Within HSE06//r2SCAN+rVV10, the removal of one surface atom as SrCl2(g) on Cl-substituted SrO-terminated tetragonal SrTiO$_3$(001), initially bare, with 0.8 O per nm² each swapped for 2 Cl (1.21 nm² surface cell) (remark: not checked against measurements; an upper bound) is found to have a removal energy at the easiest site found, with any ligands taken from the surface of 5.18 eV.

Within RPBE//r2SCAN+rVV10, the removal of one surface atom as GeBr(g) on Ge(100)-(2×1), with one H on each dimer atom, after replacing 4.7 H per nm² by Br (1.28 nm² cell) (remark: not checked against measurements; an upper bound) is found to have a removal energy at the easiest site found, with any ligands taken from the surface of 3.25 eV.